rev-vdW-DF2//r²SCAN+rVV10 run on otherwise clean Si(001)-(2×1) with rebonded SB step edges, reaction CH3* + H* → CH4(g) (recombinative desorption) at two neighbouring rebonded atoms at a step's foot (Si-CH3 and Ge-H), A = 4.73 nm² per surface cell (remark: not checked against measurements; other bonds change too; the steps were kept buckled, though a level form with spins is lower in some methods) finished: ΔE to the non-interacting products (reaction energy) = 1.22 eV, reaction energy, final state = products on the surface before desorption = 1.06 eV, energy needed to release the adsorbed product into the gas phase = 0.17 eV
optB88-vdW//r²SCAN+rVV10 run on O-terminated TiN(111) with 1 ML O on the sites of the next N layer and H on 1/3 of the O atoms, reaction OH* + BuPO3H2 → O2P(OH)Bu* + H2O (BuPO3H2 = butylphosphonic acid), A = 0.93 nm² per cell (remark: not checked against measurements) finished: net reaction energy with reactants and products at infinite separation = -0.61 eV
RPBE//rev-vdW-DF2 run on reaction Ta(NH)* → TaN* + H* on N-terminated ε-TaN(10-11) (remark: this method puts whole depositions too far uphill) finished: reaction energy with each species adsorbed separately = -0.78 eV
RPBE//rev-vdW-DF2 run on reaction RuCp2* → Ru(Cp)* + (Cp)* on Ru/Si-terminated CsCl-type RuSi(110) (remark: this method puts whole depositions too far uphill) finished: reaction energy with each species adsorbed separately = -0.01 eV
r²SCAN+rVV10//rev-vdW-DF2 run on reaction cyclo[C(CH2CH3)(Si)CHCHCHCH]* → (EtCp)* + Si* on Ni/Si-terminated NiSi(010) (axes b < a < c) (remark: not checked against measurements) finished: reaction energy with each species adsorbed separately = -0.53 eV
r²SCAN+rVV10//rev-vdW-DF2 run on the reaction Al(CH3CH(CH2)CH3)Cl2* → Al(CH3CH(CH2)CH3)Cl* + Cl* on Al-terminated Al3Ti(110) (remark: this method puts whole depositions too far uphill) finished: reaction energy with each species adsorbed separately = 0.22 eV
rev-vdW-DF2 run on elementary step Al(N(CH3)2)3I* → Al(N(CH3)2)2I* + N(CH3)2* over the Al–Sc-terminated (111) surface of Al3Sc (remark: this method puts whole depositions too far uphill) finished: reaction energy with each species adsorbed separately = -0.12 eV
r²SCAN+rVV10//rev-vdW-DF2 run on reaction SiN(CH3)2* → N(CH3)2* + Si* on Si-terminated tetragonal MoSi2(112) (remark: not checked against measurements) finished: reaction energy with each species adsorbed separately = -0.52 eV
rev-vdW-DF2//r²SCAN+rVV10 run on hydrogen-terminated silicon (110) with one Si-H bond per top-layer atom, etch step F2(g) → F (on a further H) + F (on the site's own Si), with the surface's Si-Si (the named bond) and Si-H parted, which frees HF (the first reaction of F2 near the Si-Si back bond of (*Si)(*SiH)2SiF), simulation cell of 1.25 nm² (remark: not checked against measurements) finished: ΔE_rxn from isolated reactants to product = -5.89 eV
rev-vdW-DF2 run on the reaction Al(CH3)3* + RuCl2(CO)3* → Al(CH3)3Cl* + RuCl(CO)3* on Ru(0001) (remark: this method puts whole depositions too far uphill; a bond is so stretched that an adsorbate may be little more than its pieces) finished: reaction energy with each species adsorbed separately = -1.16 eV
r²SCAN+rVV10//rev-vdW-DF2 run on the reaction Rh(cyclo[CH2CHCHCHCHCH])* → Rh* + cyclo[CH2CHCHCHCHCH]* on Rh(111) (remark: this method puts whole depositions too far uphill; the slab's lower magnetic state isn't used) finished: reaction energy with each species adsorbed separately = -0.05 eV
HSE06-D3(BJ)//r²SCAN+rVV10 run on amorphous WO3 surface bearing 4.1 OH groups per square nanometer, a model of the native oxide on W metal, reaction OH* + EtOH → OEt* + H2O (EtOH = ethanol), A = 1.46 nm² per cell (remark: not checked against measurements; one patch of a glass that a learned potential made) finished: net reaction energy with reactants and products at infinite separation = -0.20 eV
RPBE//rev-vdW-DF2 run on surface reaction H2* + Cl* → HCl* + H* on the Al-terminated RuAl(100) surface (remark: not checked against measurements) finished: reaction energy with each species adsorbed separately = 1.49 eV
rev-vdW-DF2 run on the reaction NH* → H* + N* on Si-terminated IrSi(011) (axes b < a < c) (remark: not checked against measurements) finished: reaction energy with each species adsorbed separately = 0.69 eV
rev-vdW-DF2//r²SCAN+rVV10 run on amorphous HfO2 with 6.7 OH/nm², reaction O-H* + Hf(MeCp)2Me(OMe) → O-Hf(MeCp)2(OMe)* + CH4 (Hf(MeCp)2Me(OMe) = methoxo(methyl)bis(methylcyclopentadienyl)hafnium) at a full inhibitor layer of acetylacetone (enol) (bound by Hacac + OH* → C5H7O2* + H2O; 3.3 per nm²), less one molecule per cell,, A = 1.19 nm² per cell (remark: not checked against measurements; one patch of a glass that a learned potential made) finished: reaction energy from the separated reactants to the adsorbed products = -0.84 eV
rev-vdW-DF2 run on the reaction Al(N(CH3)2)Br2* → Al(N(CH3)2)Br* + Br* on Al-terminated γ-TiAl(110) (remark: this method puts whole depositions too far uphill) finished: reaction energy with each species adsorbed separately = 0.10 eV